Simulation summary

Q: What does HSE06 hybrid DFT give for a substitutional Ge impurity at the Al site neighboring a substitutional Mg impurity at the Al site in 2H-AlN (charge +1, spin 1/2, about Cs symmetry, nucleus: N with 4 Al at 1.89 to 1.90 Å, 2.9 Å from the atom with the most spin, mean of 2 alike)?
A: The isotropic part of the nitrogen-14 hyperfine tensor is 2.46 MHz, the dipolar hyperfine coupling T of ¹⁴N (A∥ = A_iso + 2T) is 3.31 MHz, the ¹⁴N nuclear quadrupole coupling constant is 0.39 MHz, the electric field gradient asymmetry parameter is 0.16, the local spin population from Voronoi analysis is 0.059 electrons and the N_s↑ − N_s↓ in the atom's PAW sphere is 0.002 electrons.

Q: What does PBEsol on HSE06 geometries give for Si on B's site next to a vacancy of N in BN (space group F-43m) (charge +1, spin 1/2, about Cs symmetry, nucleus: N with 4 B at 1.55 to 1.57 Å, 1.55 Å from the atom with the most spin, mean of 2 alike)?
A: The isotropic part of the nitrogen-14 hyperfine tensor is 6.80 MHz, the dipolar hyperfine coupling T of ¹⁴N (A∥ = A_iso + 2T) is 1.34 MHz, the ¹⁴N nuclear quadrupole coupling constant is 0.38 MHz and the local spin population from Voronoi analysis is 0.021 electrons.

Q: What does PBEsol on HSE06 geometries give for a substitutional B impurity at the Ga site neighboring interstitial Ga in wurtzite GaN (charge 0, spin 1/2, about Cs symmetry, nucleus: N with 4 Ga at 1.94 to 1.95 Å, 3.74 Å from the atom with the most spin, mean of 2 alike)?
A: The isotropic part of the nitrogen-14 hyperfine tensor is 10.4 MHz, the dipolar hyperfine coupling T of ¹⁴N (A∥ = A_iso + 2T) is 1.33 MHz, the ¹⁴N nuclear quadrupole coupling constant is 0.43 MHz and the local spin population from Voronoi analysis is 0.029 electrons.